DFT results

r2SCAN+D3(BJ) predicts that AlPS₃ in C2/m has an E_form of -0.7 eV atom⁻¹.
LDA gives CdSiPBi in I2₁2₁2₁ a bulk modulus of 59 GPa.
PBEsol gives intermetallic Nb₂Pt in I4/mcm (under an applied pressure of 9 GPa) a volume of 17 Å^3/atom.
r²SCAN gives intermetallic Ni₄In₇Sn in P-43m a D_calc of 8.185 g/cc, an average nearest-neighbor distance ⟨d_NN⟩ of 2.659 Å, an a-axis lattice constant of 6.169 Å, an average nearest-neighbor distance around Sn (CN = 4) of 2.635 Å and an average nearest-neighbor distance around In (CN = 4) of 2.677 Å.
optB88-vdW predicts that MgYNi2P2 in P-3m1 has an average DOS within approximately ±0.2 eV of the Fermi level of 0.412 states/eV per atom.
r²SCAN predicts that ordered Mg₀.₁₂₅Zn₀.₈₇₅O in P3m1 (+3% equibiaxial strain in (0001)) has an a-axis lattice constant of 6.672 Å, a length of lattice vector c of 5.024 Å, a D_calc of 5.230 g/cc, an average nearest-neighbor distance ⟨d_NN⟩ of 1.992 Å, a smallest first-neighbour distance of oxygen of 1.988 Å and a longest O–X distance (X = first-shell neighbor) of 2.002 Å.
r²SCAN gives CsKScBiS4 in P2/m a volume of 27 Å^3/atom.
r2SCAN+rVV10 predicts that intermetallic NbVPt₂ in P4/mmm has an E_form of -0.7 eV atom⁻¹.